First-principles data

[r²SCAN] diamond cubic Si, Ge substitutional paired with a H interstitial defect (Ge(Si)–Hᵢ), M_tot = 1 μ_B at q = 0, M_tot = 0 μ_B at q = -1, metastable state at q = 0 (remark: one charge is never the lowest (negative U); from an extrapolated curve; such barriers missed their lab check, and real ones can be far lower): classical capture barrier from the configuration-coordinate curves (electron capture at charge 0) = 0.42 eV, classical capture barrier from the configuration-coordinate curves (hole capture at charge -1) = 0.07 eV
[ωB97X-D3(BJ)] insertion TiCl₄(g) + SiH₂(g) → Ti(SiH₂Cl)Cl₃(g): Ti-Cl distance (broken bond, in the product) = 3.67 Å, Ti-Cl Mayer bond order (broken bond, in the product) = 0.05, Ti-Si distance (new bond in the product) = 2.50 Å, Ti-Si Mayer bond order (new bond in the product) = 0.94, Si-Cl distance (new bond in the product) = 2.05 Å, Si-Cl Mayer bond order (new bond in the product) = 1.13
[r2SCAN+rVV10] one layer of pseudomorphic Cu on Ru(0001) (remark: the added element's arrangement is assumed): d-band centre of top-layer Cu relative to the Fermi level = -2.45 eV
[HSEsol] ZnGaInO₄ [No. 10], Si substitutional on Ga paired with interstitial O (Si(Ga)–Oᵢ), ordered cation arrangement, most stable geometry at each charge q (remark: not checked against measurements): lowest principal value of the elastic dipole (positive if it expands the crystal) (charge -1, Fermi level at the valence band top) = -3.9 eV, middle principal value of the elastic dipole (positive if it expands the crystal) (charge -1, Fermi level at the valence band top) = 5.3 eV, highest principal value of the elastic dipole (positive if it expands the crystal) (charge -1, Fermi level at the valence band top) = 10.4 eV
[r2SCAN+rVV10//rev-vdW-DF2] the reaction MoO2(acac)2(g) + 9 H2(g) → Mo(s) + 5 C2H4(g) + 6 H2O(g), acac: acetylacetonate (remark: this method missed its lab check, putting depositions too far uphill): electronic reaction energy = 1.31 eV, reaction free energy with each gas at 1 bar (200 °C) = 0.57 eV, reaction free energy with each gas at 1 bar (300 °C) = 0.17 eV, reaction free energy with each gas at 1 bar (400 °C) = -0.18 eV
[LDA] polar orthorhombic (Pca21) HfO2, (011) film at -1% biaxial strain, single domain, axis 1 the long one and 3 along the polarization as counted from fluorite (remark: not checked against measurements): piezoelectric constant e33 = -1.50 C/m², piezoelectric constant e31 = -1.02 C/m², piezoelectric constant e32 = -1.29 C/m², piezoelectric constant e15 = -0.08 C/m², piezoelectric constant e24 = 0.77 C/m²
[rev-vdW-DF2//r2SCAN+rVV10] amorphous SiO₂ with a surface OH density of 4.1 nm⁻², etch step (*O)3SiF + CF2(g) → (*O)2SiF-CF2-*O (CF2 inserting into the Si-O back bond), at a site with one Si that starts bonded to F at 1.56, O at 1.61, O at 1.62 and O at 1.63 Å, whose 1.61 Å bond breaks, 1.45 nm² cell (remark: not checked against measurements; one patch of a glass that a learned potential made; one site of one small amorphous model; the surface is metastable, as it has a lower form): adsorption energy before reaction (negative if bound) = -0.38 eV, reaction energy (from the separated reactants to the product) = -0.70 eV, reaction energy (from the separated reactants to the product, at the best site found) = -1.78 eV
[LAK on r2SCAN geometries] amorphous Ga-Zn mixed oxide with a molar Ga-to-Zn ratio of 1:2, Zn atom (neighbours O at 1.96, 1.99, 1.99 and 2.00 Å; nearest metal Zn at 2.72 Å; 4.19 Å from the defect) at an O vacancy holding one H (charge 0; as H on metal; the missing O was bonded to 1 Ga and 3 Zn; nearest metals Zn at 1.7 Å, Zn at 1.9 Å, Zn at 2.3 Å, Ga at 2.7 Å and Zn at 3.3 Å) (remark: not checked against measurements; a learned potential made the glass; the isotropic part lacks core polarization; this form is never the stable one in HSE06): isotropic ⁶⁷Zn hyperfine coupling = 20.2 MHz, principal ⁶⁷Zn hyperfine value (smallest in size) = 19.0 MHz, principal ⁶⁷Zn hyperfine value (middle in size) = 19.3 MHz, principal ⁶⁷Zn hyperfine value (largest in size) = 22.3 MHz
[HSE06] V_O centre in the near-interface region of the Al₂O₃/4H-SiC(0001) system, 2.2 Å from the C-face 4H-SiC (000-1) interface (interface 2) into the amorphous Al₂O₃, bonded to 3 Al (remark: one site in one model; includes a wider rearrangement of the stack; not converged with the cell's size; a lower structure may be missing; this method missed its lab check): transition level above valence band of 4H-SiC (+2/0) = 1.74 eV, transition level below conduction band of 4H-SiC (+2/0) = 1.39 eV, transition level above valence band of amorphous Al2O3 (+2/0) = 3.99 eV, transition level below conduction band of amorphous Al2O3 (+2/0) = 1.45 eV
[r2SCAN+rVV10] Pca2₁ HfO₂ with 6.25% Sc on cation sites, compensated by vacancies on 1.56% of O sites, (111) film, equibiaxial strain +2%, one SQS realization, cell contents Hf₃₀Sc₂O₆₃: density = 9.879 g/cm³, effective polar phonon frequency = 284 cm-1
[rev-vdW-DF2] an adatom of Y on free-standing monolayer 2H-WS2 (remark: a further charge may be stable): most stable charge with Fermi level in mid gap = 1 e
[RPBE//rev-vdW-DF2] CHCC(a) → CCC(a) + H(a) on the Ni(111) facet (remark: not checked against measurements): reaction energy (each species adsorbed separately) = 0.49 eV
[PBEsol] zincblende Si₀.₅Ge₀.₅, migration of the N interstitial, an ordered alloy, path: the lowest for long-range travel, charge -1 (remark: not checked against measurements): migration barrier = 1.01 eV, migration volume (positive if pressure raises the barrier) = -0.8 Å³, slope of the migration barrier with tensile biaxial strain in the (001) plane (minimum over orientations) = -95 meV/%, slope of the migration barrier with tensile biaxial strain in the (001) plane (maximum over orientations) = 205 meV/%, slope of the migration barrier with tensile strain under uniaxial stress along [110] (minimum over orientations) = -45 meV/%, slope of the migration barrier with tensile strain under uniaxial stress along [110] (maximum over orientations) = 168 meV/%
[detailed balance with unit sticking on RPBE//rev-vdW-DF2] adsorbed HCN on Al-terminated Al₃Ta(110) (remark: the same calculation in rev-vdW-DF2 missed its lab check on binding energies): log10 of the desorption rate constant in s⁻¹ (200 °C) = 11.3, log10 of the desorption rate constant in s⁻¹ (300 °C) = 12.3, log10 of the desorption rate constant in s⁻¹ (400 °C) = 13.0
[r2SCAN + Boltzmann transport with a constant mean free path] Cu₂SrSi₂ [No. 139], geometry optimized at the r²SCAN level (remark: not checked against measurements): transverse orbital magnetoresistance Δρ/ρ (averaged over three axes, with field times mean free path at 100 T nm) = 0.47 %, transverse orbital magnetoresistance Δρ/ρ (averaged over three axes, with field times mean free path at 1000 T nm) = 19 %, longitudinal orbital magnetoresistance Δρ/ρ (averaged over three axes, with field times mean free path at 100 T nm) = 0.18 %, longitudinal orbital magnetoresistance Δρ/ρ (averaged over three axes, with field times mean free path at 1000 T nm) = 8.2 %
[HSE06] corundum (Al₂O₃), N interstitial defect (Nᵢ), charge +2, spin 1/2, about C1 symmetry, nucleus: Al with 6 O at 1.84 to 2.03 Å, 2.6 Å from the atom with the most spin (remark: a lower, rearranged state exists; the isotropic part lacks core polarization): principal ²⁷Al hyperfine value (smallest in size) = 15.8 MHz, principal ²⁷Al hyperfine value (middle in size) = 16.1 MHz, principal ²⁷Al hyperfine value (largest in size) = 21.3 MHz